Relaxed structures from a DFT study of these cases:
- Mo(CO)6 adsorbed on a full inhibitor layer of octylphosphonic acid (bound by OctPO3H2 → OctPO3H2*; 4.5 per nm²) on amorphous Al2O3 with 7.2 OH per nm²
- the reaction [C8H19O3P]* + Mo(CO)6 → [C8H19O3P]Mo(CO)5* + CO at a full inhibitor layer of octylphosphonic acid (bound by OctPO3H2 → OctPO3H2*; 4.5 per nm²) on amorphous Al2O3 with 7.2 OH per nm²
- the reaction Mo(CO)6 → Mo(CO)5* + CO at a full inhibitor layer of octylphosphonic acid (bound by OctPO3H2 → OctPO3H2*; 4.5 per nm²) on amorphous Al2O3 with 7.2 OH per nm²
- Mo(CO)6 adsorbed on a full inhibitor layer of octylphosphonic acid (bound by OctPO3H2 → OctPO3H2*; 4.5 per nm²), less one molecule per cell, on amorphous Al2O3 with 7.2 OH per nm²
- the reaction [C8H18O3P]* + Mo(CO)6 → [C8H18O3P]Mo(CO)5* + CO at a full inhibitor layer of octylphosphonic acid (bound by OctPO3H2 → OctPO3H2*; 4.5 per nm²), less one molecule per cell, on amorphous Al2O3 with 7.2 OH per nm²
- the reaction Mo(CO)6 → Mo(CO)5* + CO at a full inhibitor layer of octylphosphonic acid (bound by OctPO3H2 → OctPO3H2*; 4.5 per nm²), less one molecule per cell, on amorphous Al2O3 with 7.2 OH per nm²

They can include metastable forms and reference structures, such as a clean host or a free molecule. Learned potentials proposed many of the starting structures, and made any amorphous part.

A slab (Al36C37H90MoO78P4), relaxed in r2SCAN+rVV10 with the first 52 atoms held:
246
Lattice="10.3634 0 0 -0.0736 10.699 0 0 0 37.5" pbc="T T F"
H 0.559 4.656 6
H 9.607 0.713 6.199
H 5.632 10.403 6.731
O 0.467 5.129 6.829
O 9.748 10.666 6.761
H 9.216 6.821 7.071
O 5.081 10.394 7.52
H 5.85 3.325 7.611
H 1.074 0.032 7.696
O 8.667 6.339 7.703
O 9.895 2.857 7.856
O 7.309 9.059 7.923
O 7.394 1.112 8.008
O 5.21 2.731 8.013
O 2.407 3.369 8.13
Al 9.449 4.684 8.081
Al 1.776 5.05 8.104
O 2.843 6.349 8.106
Al 8.641 10.293 8.097
O 1.708 0.529 8.281
Al 1.059 2.227 8.485
Al 5.694 1.061 8.626
O 7.882 4.029 8.639
O 9.609 8.793 8.656
Al 8.473 2.212 8.85
Al 5.698 9.097 8.78
Al 8.071 7.672 8.858
O 3.776 9.044 9.201
Al 3.864 3.176 9.336
O 0.419 4.942 9.326
O 9.387 0.712 9.424
Al 3.141 7.388 9.432
O 4.031 1.361 9.509
O 6.329 7.542 9.528
Al 2.936 10.63 9.5
O 5.972 10.427 9.972
Al 6.879 4.149 10.114
O 0.801 2.328 10.245
O 5.134 4.168 10.174
Al 10.305 8.272 10.16
O 1.593 7.613 10.329
O 9.011 7.104 10.36
O 7.605 2.534 10.503
O 2.728 4.054 10.619
Al 0.226 0.58 10.739
O 4.096 6.629 10.674
Al 0.954 4.024 10.782
O 1.936 10.629 10.955
O 7.274 5.504 11.122
Al 5.875 6.843 11.183
O 9.971 9.604 11.252
Al 4.009 4.947 11.604
Al 5.951 10.124 11.635
Al 8.889 5.92 11.702
O 10.002 4.512 11.909
Al 8.06 1.837 12.11
Al 2.034 7.19 12.079
O 6.396 8.474 12.22
O 9.765 1.278 12.273
O 4.444 10.581 12.44
O 6.921 0.561 12.639
O 5.259 5.969 12.599
O 0.295 7.398 12.616
Al 2.635 10.376 12.635
O 4.612 3.541 12.675
O 2.521 5.613 12.721
O 2.812 8.525 12.949
Al 10.146 9.111 12.877
O 7.741 3.19 13.206
O 2.371 1.475 13.259
O 1.001 10.181 13.442
O 8.561 5.928 13.508
Al 0.586 1.204 13.677
Al 3.588 2.598 13.715
Al 6.074 3.428 13.759
Al 9.431 4.262 13.827
Al 7.11 8.569 13.904
O 8.853 8.636 13.922
Al 5.396 0.297 13.969
O 0.158 2.858 14.227
Al 5.154 6.233 14.28
Al 9.951 6.928 14.305
O 5.131 1.958 14.472
O 0.454 5.374 14.473
Al 2.206 5.472 14.62
O 2.923 3.794 14.848
O 3.581 6.768 14.834
O 6.511 7.217 14.836
Al 2.841 8.423 14.792
O 3.702 10.139 14.77
O 5.976 4.77 14.901
O 6.423 9.934 14.911
H 0.624 3.115 15.035
O 1.05 7.902 15.049
O 10.279 0.62 15.272
Al 7.531 5.754 15.402
O 8.527 4.253 15.496
H -0.019 10.402 15.524
H 9.253 0.962 15.551
H 3.463 10.578 15.601
H 3.183 3.63 15.798
O 8.087 1.352 15.852
O 9.008 6.879 15.901
H 1.008 7.793 16.009
H 8.792 7.793 16.176
Al 7.219 10.6 16.373
Al 8.268 2.929 16.612
O 2.086 5.591 16.577
O 2.714 8.723 16.64
O 8.401 9.422 16.966
O 1.642 1.838 17.175
O 6.949 5.755 17.206
H 6.025 3.423 17.319
H 2.347 2.489 17.427
O 3.532 3.68 17.419
H 5.29 5.675 17.366
H 9.564 5.956 17.429
H 9.111 9.941 17.44
O 9.73 2.816 17.588
O 6.81 2.948 17.61
P 3.077 5.111 17.621
O 4.395 6.033 17.599
O 3.836 0.028 17.808
H 4.888 0.169 17.801
O 6.282 0.4 17.782
H 6.372 1.417 17.774
H 7.927 8.458 17.897
P 3.286 9.261 17.932
H 4.54 7.508 18.047
O 10.199 0.37 18.15
P 0.367 1.767 18.117
O 9.227 5.803 18.34
O 4.576 8.468 18.326
P 7.719 6.244 18.44
O 7.568 7.764 18.602
H 1.395 8.28 18.927
C 2.044 9.116 19.21
H 1.402 9.998 19.153
C 2.432 5.43 19.254
H 2.075 6.461 19.285
H 1.543 4.808 19.37
H 1.951 2.629 19.695
C 0.899 2.342 19.762
H 6.902 4.505 19.777
H 0.324 3.248 19.961
C 7.115 5.56 19.95
C 7.774 1.951 20.115
H 4.092 4.313 20.087
Mo 6.725 0.229 20.231
H 6.172 6.068 20.157
C 8.371 9.826 20.21
O 8.415 2.888 20.281
C 3.464 5.169 20.358
H 4.131 6.032 20.431
O 9.275 9.145 20.382
C 4.974 1.241 20.521
H 3.387 8.09 20.529
C 2.657 8.899 20.592
H 10.259 0.654 20.652
O 4.024 1.81 20.827
C 5.906 9.122 20.807
C 0.706 1.334 20.904
H 9.046 5.275 20.869
H 3.231 9.788 20.876
H 1.605 0.717 20.981
C 8.1 5.768 21.107
H 8.318 6.835 21.214
O 5.678 8.125 21.333
H 1.128 7.647 21.454
H 2.211 3.996 21.614
C 2.823 4.895 21.709
C 1.685 8.557 21.712
H 0.937 9.341 21.834
H 2.134 5.706 21.971
C 7.038 0.457 22.128
H 9.804 2.45 22.25
C 0.415 1.952 22.269
H 7.277 4.175 22.3
C 7.557 5.229 22.422
H 1.148 2.729 22.5
H 4.622 4.01 22.496
H 6.639 5.766 22.682
C 3.833 4.694 22.833
H 3.278 7.654 22.836
C 2.455 8.358 23.011
H 4.33 5.645 23.058
H 10.097 0.111 23.165
O 7.23 0.632 23.256
H 9.482 4.819 23.296
H 2.938 9.306 23.286
H 1.439 0.453 23.41
C 0.444 0.918 23.386
C 8.561 5.358 23.557
H 8.846 6.412 23.672
H 2.776 3.143 23.868
H 1.169 6.897 23.932
C 3.195 4.131 24.096
C 1.627 7.862 24.186
H 2.344 4.76 24.392
H 0.796 8.553 24.377
C 0.137 1.495 24.762
H 9.465 1.857 24.786
H 7.763 3.773 24.776
H 0.775 2.371 24.938
C 8.027 4.833 24.883
H 5.019 3.389 24.963
H 7.094 5.354 25.129
H 3.337 7.072 25.218
C 4.155 3.993 25.268
C 2.472 7.709 25.445
H 4.555 4.979 25.536
H 2.885 8.688 25.723
H 9.995 10.317 25.725
H 1.387 0.105 25.818
H 9.948 4.474 25.78
C 0.358 0.486 25.88
C 9.017 5.004 26.024
H 9.286 6.064 26.109
H 3.104 2.378 26.218
H 1.32 6.142 26.35
C 3.506 3.361 26.493
C 1.722 7.121 26.631
H 2.642 3.968 26.796
H 0.854 7.751 26.86
C 0.123 1.051 27.274
H 8.242 3.448 27.286
H 9.447 1.388 27.356
H 0.744 1.944 27.406
H 5.323 2.591 27.388
C 8.5 4.51 27.367
H 7.566 5.031 27.608
C 4.468 3.214 27.663
H 3.464 6.343 27.657
C 2.598 6.978 27.867
H 4.859 4.186 27.974
H 2.975 7.949 28.198
H 0.083 4.196 28.268
H 10.093 9.853 28.275
H 1.398 10.418 28.324
C 0.429 0.044 28.374
H 3.985 2.758 28.529
C 9.509 4.714 28.489
H 9.743 5.775 28.612
H 2.053 6.529 28.7
H 0.258 0.464 29.367
H 9.138 4.34 29.444

A slab (Al36C32H90O73P4), relaxed in r2SCAN+rVV10 with the first 52 atoms held:
235
Lattice="10.3634 0 0 -0.0736 10.699 0 0 0 37.5" pbc="T T F"
H 0.559 4.656 6
H 9.607 0.713 6.199
H 5.632 10.403 6.731
O 0.467 5.129 6.829
O 9.748 10.666 6.761
H 9.216 6.821 7.071
O 5.081 10.394 7.52
H 5.85 3.325 7.611
H 1.074 0.032 7.696
O 8.667 6.339 7.703
O 9.895 2.857 7.856
O 7.309 9.059 7.923
O 7.394 1.112 8.008
O 5.21 2.731 8.013
O 2.407 3.369 8.13
Al 9.449 4.684 8.081
Al 1.776 5.05 8.104
O 2.843 6.349 8.106
Al 8.641 10.293 8.097
O 1.708 0.529 8.281
Al 1.059 2.227 8.485
Al 5.694 1.061 8.626
O 7.882 4.029 8.639
O 9.609 8.793 8.656
Al 8.473 2.212 8.85
Al 5.698 9.097 8.78
Al 8.071 7.672 8.858
O 3.776 9.044 9.201
Al 3.864 3.176 9.336
O 0.419 4.942 9.326
O 9.387 0.712 9.424
Al 3.141 7.388 9.432
O 4.031 1.361 9.509
O 6.329 7.542 9.528
Al 2.936 10.63 9.5
O 5.972 10.427 9.972
Al 6.879 4.149 10.114
O 0.801 2.328 10.245
O 5.134 4.168 10.174
Al 10.305 8.272 10.16
O 1.593 7.613 10.329
O 9.011 7.104 10.36
O 7.605 2.534 10.503
O 2.728 4.054 10.619
Al 0.226 0.58 10.739
O 4.096 6.629 10.674
Al 0.954 4.024 10.782
O 1.936 10.629 10.955
O 7.274 5.504 11.122
Al 5.875 6.843 11.183
O 9.971 9.604 11.252
Al 4.009 4.947 11.604
Al 5.962 10.113 11.626
Al 8.888 5.922 11.698
O 9.996 4.511 11.898
Al 8.071 1.836 12.104
Al 2.034 7.186 12.087
O 6.425 8.458 12.191
O 9.776 1.266 12.294
O 4.436 10.544 12.416
O 6.915 0.577 12.601
O 5.258 5.98 12.605
O 0.304 7.412 12.63
Al 2.625 10.354 12.637
O 4.61 3.558 12.683
O 2.523 5.609 12.719
Al 10.139 9.113 12.879
O 2.807 8.514 12.977
O 7.759 3.189 13.206
O 2.392 1.453 13.255
O 8.573 5.954 13.497
O 0.978 10.184 13.471
Al 0.621 1.217 13.695
Al 3.599 2.593 13.71
Al 6.086 3.419 13.747
Al 9.416 4.275 13.81
Al 5.368 0.275 13.936
Al 7.129 8.515 13.866
O 8.871 8.646 13.962
O 0.131 2.853 14.219
Al 5.177 6.193 14.298
Al 9.969 6.926 14.323
O 5.15 1.942 14.429
O 0.455 5.365 14.443
Al 2.207 5.447 14.628
O 2.859 3.743 14.833
O 6.523 7.204 14.843
Al 2.896 8.372 14.821
O 6.46 9.917 14.795
O 3.748 10.116 14.773
O 6.021 4.746 14.891
O 3.599 6.699 14.859
H 0.651 3.186 14.962
O 1.095 7.876 15.096
O 0.268 0.718 15.494
O 8.567 4.265 15.504
Al 7.526 5.745 15.478
H 9.601 0.951 15.714
H 0.348 10.478 15.651
H 3.594 10.467 15.661
O 8.288 1.314 15.838
H 2.793 3.412 15.789
O 9.028 6.88 15.936
H 1.088 7.652 16.039
H 8.761 7.781 16.175
Al 7.18 10.689 16.198
Al 8.314 2.916 16.573
O 1.975 5.56 16.578
O 2.914 8.663 16.631
O 5.946 0.682 17.156
O 6.937 5.786 17.22
O 8.117 9.517 17.186
O 2.594 3.218 17.332
H 6.124 1.699 17.368
H 6.21 3.746 17.363
O 6.782 2.973 17.452
H 5.165 0.223 17.67
O 9.667 2.769 17.709
P 2.609 4.7 17.66
H 9.347 6.38 17.687
O 4.145 5.08 17.823
H 7.61 8.863 17.81
H 8.728 10.14 17.82
H 4.265 6.051 17.894
P 3.333 8.951 18.065
H 1.772 2.21 18.179
O 4.018 10.261 18.287
P 7.395 6.43 18.522
O 4.271 7.742 18.534
O 9.441 0.343 18.615
O 8.982 6.352 18.602
H 5.248 7.95 18.619
O 6.915 7.867 18.668
H 1.204 9.654 18.716
O 1.247 1.575 18.769
P 10.054 1.708 18.759
H 1.326 7.903 18.751
C 1.842 8.825 19.04
H 0.763 4.903 19.136
C 1.842 5.056 19.241
H 1.988 6.128 19.407
H 6.988 4.402 19.64
C 6.797 5.451 19.886
H 5.708 5.575 19.871
H 8.452 2.544 20.243
C 9.534 2.393 20.335
H 2.141 3.224 20.352
H 9.983 3.387 20.432
C 2.413 4.28 20.431
H 3.508 4.317 20.406
C 2.061 8.884 20.548
H 2.858 8.188 20.835
H 2.414 9.885 20.816
H -0.017 9.206 21.016
H 0.475 7.527 21.067
H 8.401 5.508 21.331
C 7.352 5.818 21.263
C 0.798 8.543 21.328
H 9.372 0.554 21.437
H 7.339 6.904 21.4
H 0.557 1.358 21.627
C 9.841 1.536 21.557
H 0.822 4.947 21.724
C 1.916 4.854 21.754
H 2.295 5.878 21.867
H 6.488 4.073 22.183
H 5.497 5.513 22.292
C 6.532 5.154 22.364
H 8.26 2.375 22.745
C 9.339 2.192 22.836
C 1.013 8.641 22.832
H 1.886 3.022 22.883
H 9.804 3.18 22.944
H 3.4 3.897 22.993
C 2.311 4.03 22.972
H 1.919 8.081 23.101
H 1.214 9.685 23.104
H 10.027 7.065 23.389
H 9.297 8.658 23.399
C 10.214 8.113 23.659
C 7.053 5.414 23.769
H 8.059 4.987 23.873
H 7.164 6.494 23.924
H 9.134 0.386 23.989
C 9.601 1.373 24.091
H 0.315 1.19 24.19
H 0.771 4.867 24.223
C 1.85 4.663 24.279
H 2.33 5.644 24.394
H 6.029 3.758 24.687
H 5.136 5.265 24.728
C 6.141 4.839 24.846
H 8.009 2.249 25.24
C 0.1 8.211 25.158
C 9.083 2.053 25.35
H 1.633 2.842 25.403
H 9.558 3.038 25.45
H 1.037 7.694 25.401
H 0.252 9.262 25.435
C 2.132 3.813 25.51
H 3.205 3.596 25.57
H 9.195 6.573 25.709
H 8.4 8.131 25.753
C 9.34 7.621 25.997
C 6.628 5.094 26.265
H 7.628 4.66 26.395
H 6.746 6.174 26.42
H 8.832 0.272 26.532
C 9.318 1.252 26.622
H 0.028 1.046 26.731
H 0.606 4.709 26.73
C 1.674 4.472 26.806
H 2.187 5.435 26.92
H 5.582 3.455 27.181
H 4.695 4.964 27.189
C 5.694 4.536 27.33
C 9.601 7.71 27.494
H 7.734 2.147 27.761
H 0.158 7.184 27.76
H 9.714 8.75 27.811
C 8.808 1.957 27.872
H 1.403 2.649 27.947
H 9.282 2.943 27.946
C 1.923 3.606 28.033
H 8.787 7.268 28.072
H 2.988 3.391 28.151
C 6.176 4.815 28.747
H 1.577 4.091 28.948
H 7.167 4.385 28.914
H 6.249 5.89 28.927
H 8.573 0.191 29.106
C 9.063 1.167 29.147
H 10.132 0.992 29.291
H 5.5 4.397 29.494
H 8.689 1.69 30.028

A slab (Al36C38H90MoO79P4), relaxed in r2SCAN+rVV10 with the first 52 atoms held:
248
Lattice="10.3634 0 0 -0.0736 10.699 0 0 0 37.5" pbc="T T F"
H 0.559 4.656 6
H 9.607 0.713 6.199
H 5.632 10.403 6.731
O 0.467 5.129 6.829
O 9.748 10.666 6.761
H 9.216 6.821 7.071
O 5.081 10.394 7.52
H 5.85 3.325 7.611
H 1.074 0.032 7.696
O 8.667 6.339 7.703
O 9.895 2.857 7.856
O 7.309 9.059 7.923
O 7.394 1.112 8.008
O 5.21 2.731 8.013
O 2.407 3.369 8.13
Al 9.449 4.684 8.081
Al 1.776 5.05 8.104
O 2.843 6.349 8.106
Al 8.641 10.293 8.097
O 1.708 0.529 8.281
Al 1.059 2.227 8.485
Al 5.694 1.061 8.626
O 7.882 4.029 8.639
O 9.609 8.793 8.656
Al 8.473 2.212 8.85
Al 5.698 9.097 8.78
Al 8.071 7.672 8.858
O 3.776 9.044 9.201
Al 3.864 3.176 9.336
O 0.419 4.942 9.326
O 9.387 0.712 9.424
Al 3.141 7.388 9.432
O 4.031 1.361 9.509
O 6.329 7.542 9.528
Al 2.936 10.63 9.5
O 5.972 10.427 9.972
Al 6.879 4.149 10.114
O 0.801 2.328 10.245
O 5.134 4.168 10.174
Al 10.305 8.272 10.16
O 1.593 7.613 10.329
O 9.011 7.104 10.36
O 7.605 2.534 10.503
O 2.728 4.054 10.619
Al 0.226 0.58 10.739
O 4.096 6.629 10.674
Al 0.954 4.024 10.782
O 1.936 10.629 10.955
O 7.274 5.504 11.122
Al 5.875 6.843 11.183
O 9.971 9.604 11.252
Al 4.009 4.947 11.604
Al 5.96 10.098 11.623
Al 8.883 5.922 11.702
O 10 4.517 11.901
Al 8.064 1.823 12.095
Al 2.046 7.207 12.101
O 6.43 8.444 12.191
O 9.771 1.265 12.288
O 4.429 10.536 12.399
O 6.913 0.564 12.593
O 5.256 5.98 12.606
O 4.602 3.545 12.651
O 2.532 5.623 12.719
O 0.317 7.427 12.656
Al 2.619 10.349 12.654
Al 10.13 9.121 12.883
O 2.811 8.518 13.017
O 7.752 3.182 13.178
O 2.376 1.447 13.255
O 8.574 5.945 13.509
O 0.968 10.183 13.486
Al 0.597 1.208 13.697
Al 3.592 2.586 13.684
Al 6.078 3.405 13.702
Al 9.444 4.27 13.793
Al 5.359 0.27 13.917
Al 7.126 8.503 13.875
O 8.873 8.631 13.972
O 0.16 2.861 14.207
Al 5.179 6.189 14.3
Al 9.981 6.947 14.34
O 5.144 1.939 14.399
O 0.461 5.385 14.44
Al 2.219 5.457 14.608
O 2.883 3.761 14.792
O 6.419 9.886 14.77
O 3.72 10.146 14.761
O 6.021 4.726 14.851
O 3.613 6.714 14.882
O 6.537 7.179 14.858
Al 2.936 8.399 14.892
H 0.586 3.14 15.028
O 1.142 7.912 15.19
O 0.074 0.708 15.447
Al 7.552 5.702 15.413
O 8.566 4.198 15.459
H 9.416 0.937 15.685
H 2.682 3.379 15.707
H 0.174 10.487 15.675
H 3.658 10.484 15.667
O 8.089 1.287 15.879
O 9.026 6.859 15.937
H 1.129 7.581 16.102
H 8.724 7.747 16.184
Al 6.99 10.642 16.258
Al 8.113 2.91 16.534
O 1.971 5.573 16.54
O 3.174 8.79 16.741
O 5.685 0.559 17.122
H 5.931 2.002 17.246
O 6.414 2.925 17.22
O 2.265 3.136 17.184
H 5.805 3.681 17.215
O 7.031 5.495 17.172
O 7.955 9.45 17.205
P 2.456 4.591 17.595
H 9.352 6.388 17.651
H 5.181 0.063 17.807
O 4.034 4.761 17.777
H 7.476 8.749 17.767
H 8.604 10.066 17.818
O 9.217 2.815 17.891
H 4.221 5.717 17.931
H 1.42 2.324 18.196
P 3.419 8.664 18.245
O 9.461 0.297 18.405
P 7.408 6.211 18.466
O 4.214 7.312 18.517
H 5.226 7.482 18.547
O 6.748 7.58 18.511
H 1.196 7.825 18.493
O 8.985 6.332 18.563
P 9.744 1.705 18.836
H 1.359 9.521 18.918
O 4.237 9.777 18.881
O 0.919 1.921 18.979
C 1.823 8.535 19.042
H 0.712 4.394 19.14
C 1.655 4.946 19.153
H 1.38 5.999 19.161
H 7.202 4.167 19.57
C 6.925 5.19 19.838
H 5.829 5.207 19.866
O 8.285 9.149 20.222
H 7.955 1.998 20.318
O 5.395 2.348 20.296
H 2.97 3.632 20.262
C 7.187 9.468 20.316
C 9.039 2.097 20.437
C 2.484 4.599 20.388
H 3.293 5.329 20.492
C 1.937 8.188 20.523
C 5.472 1.239 20.576
H 9.237 3.165 20.589
H 2.39 7.202 20.644
C 2.349 0.743 20.85
H 10.311 7.465 20.959
H 2.63 8.897 20.975
H 0.134 9.199 21.072
Mo 5.355 9.941 21.051
H 8.581 5.416 21.21
C 7.495 5.562 21.208
C 0.632 8.254 21.295
O 2.558 1.71 21.398
H 7.334 6.624 21.415
C 5.016 7.995 21.502
H 9.21 0.258 21.558
C 9.523 1.299 21.644
H 0.94 3.733 21.597
C 1.619 4.594 21.642
H 0.977 5.484 21.643
H 0.247 1.29 21.661
O 4.758 6.937 21.86
H 7.105 3.663 22.133
H 5.751 4.763 22.168
C 6.837 4.712 22.291
C 4.002 10.274 22.528
C 6.417 10.094 22.663
C 0.885 8.154 22.795
H 3.1 3.709 22.941
C 2.403 4.555 22.946
H 7.941 1.808 23.019
C 9.033 1.879 22.963
H 9.271 2.95 22.999
H 3.019 5.458 23.023
H 1.591 7.339 23
H 1.385 9.07 23.128
H 9.543 6.978 23.378
H 9.245 8.703 23.369
O 3.477 10.428 23.54
C 9.995 7.946 23.63
C 7.189 5.121 23.712
O 7.011 10.126 23.655
H 6.992 6.193 23.844
H 8.264 4.984 23.888
H 9.471 0.111 24.11
H 0.937 3.511 24.119
H 0.726 5.25 24.097
C 9.645 1.19 24.174
H 0.371 1.326 24.159
C 1.486 4.459 24.158
H 6.581 3.256 24.595
H 5.326 4.479 24.564
C 6.397 4.328 24.745
C 10.281 8.005 25.125
H 0.694 7.269 25.373
H 0.347 8.985 25.372
H 7.995 1.541 25.499
C 9.077 1.718 25.483
H 9.207 2.808 25.517
C 2.206 4.566 25.494
H 2.738 5.526 25.546
H 2.975 3.787 25.558
H 8.614 6.79 25.702
H 8.292 8.508 25.759
C 9.052 7.752 25.986
C 6.719 4.696 26.186
H 6.498 5.759 26.349
H 7.796 4.58 26.365
H 0.786 3.455 26.649
H 0.441 5.166 26.555
H 9.52 0.015 26.715
C 9.705 1.096 26.72
H 0.433 1.214 26.678
C 1.256 4.442 26.677
H 6.189 2.802 27.045
H 4.879 3.964 27.012
C 5.952 3.86 27.202
C 9.356 7.749 27.478
H 10.077 6.968 27.732
H 9.787 8.702 27.795
C 9.181 1.695 28.019
H 9.324 2.783 27.992
C 1.93 4.649 28.026
H 8.099 1.535 28.078
H 2.397 5.635 28.085
H 8.456 7.576 28.072
H 2.711 3.903 28.194
C 6.257 4.251 28.641
H 1.215 4.569 28.847
H 5.985 5.293 28.828
H 7.323 4.144 28.858
H 0.572 1.297 29.226
H 9.702 0.041 29.32
C 9.858 1.121 29.255
H 5.708 3.632 29.353
H 9.47 1.568 30.172

A slab (Al36C37H90MoO78P4), relaxed in r2SCAN+rVV10 with the first 52 atoms held:
246
Lattice="10.3634 0 0 -0.0736 10.699 0 0 0 37.5" pbc="T T F"
H 0.559 4.656 6
H 9.607 0.713 6.199
H 5.632 10.403 6.731
O 0.467 5.129 6.829
O 9.748 10.666 6.761
H 9.216 6.821 7.071
O 5.081 10.394 7.52
H 5.85 3.325 7.611
H 1.074 0.032 7.696
O 8.667 6.339 7.703
O 9.895 2.857 7.856
O 7.309 9.059 7.923
O 7.394 1.112 8.008
O 5.21 2.731 8.013
O 2.407 3.369 8.13
Al 9.449 4.684 8.081
Al 1.776 5.05 8.104
O 2.843 6.349 8.106
Al 8.641 10.293 8.097
O 1.708 0.529 8.281
Al 1.059 2.227 8.485
Al 5.694 1.061 8.626
O 7.882 4.029 8.639
O 9.609 8.793 8.656
Al 8.473 2.212 8.85
Al 5.698 9.097 8.78
Al 8.071 7.672 8.858
O 3.776 9.044 9.201
Al 3.864 3.176 9.336
O 0.419 4.942 9.326
O 9.387 0.712 9.424
Al 3.141 7.388 9.432
O 4.031 1.361 9.509
O 6.329 7.542 9.528
Al 2.936 10.63 9.5
O 5.972 10.427 9.972
Al 6.879 4.149 10.114
O 0.801 2.328 10.245
O 5.134 4.168 10.174
Al 10.305 8.272 10.16
O 1.593 7.613 10.329
O 9.011 7.104 10.36
O 7.605 2.534 10.503
O 2.728 4.054 10.619
Al 0.226 0.58 10.739
O 4.096 6.629 10.674
Al 0.954 4.024 10.782
O 1.936 10.629 10.955
O 7.274 5.504 11.122
Al 5.875 6.843 11.183
O 9.971 9.604 11.252
Al 4.009 4.947 11.604
Al 5.964 10.102 11.623
Al 8.885 5.923 11.701
O 9.999 4.515 11.901
Al 8.065 1.83 12.1
Al 2.039 7.194 12.095
O 6.429 8.449 12.192
O 9.77 1.266 12.29
O 4.434 10.543 12.395
O 6.914 0.569 12.598
O 5.256 5.981 12.608
O 0.311 7.421 12.648
Al 2.626 10.352 12.649
O 4.607 3.553 12.662
O 2.528 5.614 12.721
Al 10.132 9.118 12.881
O 2.811 8.512 12.995
O 2.376 1.458 13.246
O 7.756 3.186 13.196
O 8.575 5.95 13.503
O 0.975 10.182 13.474
Al 0.605 1.21 13.69
Al 3.593 2.591 13.689
Al 6.08 3.414 13.723
Al 9.432 4.278 13.799
Al 5.363 0.278 13.916
Al 7.122 8.51 13.876
O 8.869 8.638 13.968
O 0.132 2.852 14.225
Al 5.174 6.191 14.302
Al 9.97 6.94 14.335
O 5.145 1.944 14.407
O 0.457 5.379 14.444
Al 2.213 5.447 14.624
O 3.705 10.153 14.729
O 2.868 3.748 14.807
O 6.413 9.893 14.782
O 6.016 4.734 14.876
O 3.6 6.708 14.877
O 6.528 7.189 14.854
Al 2.914 8.39 14.85
H 0.64 3.172 14.982
O 1.118 7.901 15.156
O 0.153 0.689 15.456
O 8.567 4.236 15.487
Al 7.53 5.723 15.459
H 3.582 10.507 15.621
H 9.501 0.894 15.69
H 2.749 3.384 15.75
H 0.259 10.463 15.658
O 8.152 1.265 15.849
O 9.017 6.873 15.941
H 1.102 7.615 16.081
H 8.722 7.766 16.178
Al 7.019 10.657 16.254
Al 8.278 2.871 16.511
O 1.97 5.536 16.563
O 3.088 8.777 16.668
O 5.765 0.644 17.142
O 2.456 3.134 17.241
O 6.963 5.638 17.209
O 7.978 9.478 17.219
H 6.089 2.079 17.307
O 6.632 2.968 17.302
H 6.078 3.767 17.301
P 2.513 4.603 17.638
H 5.142 0.181 17.74
O 9.522 2.717 17.74
H 9.297 6.445 17.676
H 7.483 8.821 17.826
H 8.687 10.071 17.794
O 4.058 4.912 17.864
H 4.182 5.879 17.997
P 3.265 8.756 18.179
O 9.663 0.209 18.342
H 1.655 2.238 18.258
H 1.151 7.689 18.358
P 7.348 6.346 18.51
O 8.931 6.431 18.59
O 4.152 7.495 18.577
H 5.152 7.689 18.618
O 6.724 7.73 18.598
H 1.079 9.419 18.669
O 3.942 9.991 18.737
P 9.96 1.625 18.753
C 1.644 8.507 18.896
O 1.132 1.784 18.994
H 0.682 4.376 19.08
C 1.641 4.894 19.174
H 1.399 5.955 19.225
H 7.172 4.312 19.648
H 5.745 5.299 19.822
O 5.214 2.78 19.885
C 6.839 5.329 19.871
H 8.082 1.874 20.14
C 5.102 1.684 20.201
C 9.151 2.077 20.285
H 2.751 3.446 20.343
H 9.251 3.167 20.369
C 2.386 4.472 20.439
C 1.687 8.266 20.401
O 7.823 9.725 20.372
C 6.703 9.971 20.411
H 3.271 5.108 20.563
H 2.278 7.371 20.62
H 10.182 7.259 20.831
H 10.069 9.003 20.801
H 2.237 9.098 20.845
Mo 4.792 10.473 20.863
C 0.347 8.176 21.114
C 7.29 5.752 21.268
H 8.372 5.608 21.368
H 7.103 6.82 21.424
H 9.535 0.326 21.486
C 9.662 1.409 21.555
H 0.741 3.783 21.629
H 0.938 5.523 21.64
C 4.587 8.58 21.613
H 0.37 1.59 21.655
C 1.494 4.579 21.669
C 3.185 0.443 21.814
O 4.54 7.555 22.126
H 6.729 3.871 22.153
H 5.469 5.087 22.182
C 6.546 4.939 22.323
O 2.422 0.898 22.543
C 5.618 0.204 22.604
H 7.853 1.848 22.636
C 0.587 8.229 22.62
C 8.934 1.937 22.783
H 9.138 3.013 22.886
H 1.375 7.509 22.882
H 0.993 9.216 22.874
H 2.907 3.617 22.988
C 2.249 4.494 22.988
H 2.902 5.37 23.085
H 8.921 8.64 23.233
H 9.362 6.945 23.297
C 9.739 7.955 23.496
O 6.035 0.419 23.661
C 6.916 5.296 23.753
H 7.969 5.043 23.936
H 6.834 6.381 23.89
H 9.023 0.167 23.994
C 9.326 1.219 24.065
H 0.728 3.486 24.113
H 0.564 5.232 24.103
H 0.056 1.216 24.163
C 1.3 4.419 24.177
H 6.081 3.505 24.608
H 4.993 4.88 24.612
C 6.037 4.589 24.777
C 10.077 8.092 24.976
H 7.615 1.823 25.217
H 0.573 7.446 25.205
H 0.048 9.117 25.178
C 8.706 1.842 25.308
H 8.992 2.901 25.359
C 1.985 4.492 25.533
H 2.745 3.703 25.601
H 2.525 5.444 25.62
H 8.6 6.714 25.693
H 8.07 8.382 25.691
C 8.929 7.736 25.909
C 6.422 4.892 26.219
H 7.464 4.592 26.391
H 6.387 5.977 26.384
H 8.781 0.099 26.562
C 9.117 1.143 26.595
H 0.505 3.381 26.61
H 0.211 5.105 26.575
H 10.214 1.105 26.657
C 1.002 4.353 26.688
H 5.549 3.122 27.066
H 4.49 4.515 27.069
C 5.525 4.204 27.239
C 9.305 7.848 27.38
H 10.137 7.181 27.622
H 9.618 8.864 27.631
H 7.471 1.826 27.793
C 8.566 1.814 27.846
H 8.879 2.865 27.854
H 8.469 7.583 28.031
C 1.647 4.485 28.06
H 2.401 3.71 28.214
H 2.143 5.453 28.172
C 5.919 4.51 28.677
H 6.945 4.191 28.879
H 0.908 4.394 28.859
H 5.863 5.583 28.876
C 9.013 1.134 29.132
H 8.682 0.094 29.161
H 10.103 1.135 29.214
H 5.266 4.005 29.391
H 8.612 1.636 30.014
